Crystal & System & Theory & Remark & log10(k_des/s⁻¹) at 200 °C & log10(k_des/s⁻¹) at 300 °C & log10(k_des/s⁻¹) at 400 °C \\
\hline
AlH2(Me-amd) adsorbed on Al-terminated Ni2Al3(10-11) & Me-amd: N,N'-dimethylacetamidinate & detailed balance with unit sticking on RPBE//rev-vdW-DF2 & the same calculation in rev-vdW-DF2 missed its lab check on binding energies & 8.5 & 10.7 & 12.2 \\
NO adsorbate on Al/Cu-terminated η2-CuAl(001) slab (axes b < c < a) & - & detailed balance with unit sticking on rev-vdW-DF2 & this method missed its lab check on binding energies & -10.8 & -5.9 & -2.6 \\
surface species AlH2(pentane-2,4-dionato) on aluminum/ruthenium-terminated RuAl(110) & acac: acetylacetonate & detailed balance with unit sticking on rev-vdW-DF2 & this method missed its lab check on binding energies & -21.6 & -14.7 & -10.0 \\
cyclo[CH2CH2CH2CH2CH2] adsorbed on Mo/Si-terminated tetragonal MoSi2(110) & - & detailed balance with unit sticking on optB88-vdW//rev-vdW-DF2 & the same calculation in rev-vdW-DF2 missed its lab check on binding energies & 9.0 & 10.2 & 11.0 \\
Al(MeCp)I2 adsorbed on Al-terminated D023-ZrAl3(110) & - & detailed balance with unit sticking on RPBE//rev-vdW-DF2 & the same calculation in rev-vdW-DF2 missed its lab check on binding energies; some starts fell apart, so it may be short-lived & 8.0 & 9.7 & 10.9 \\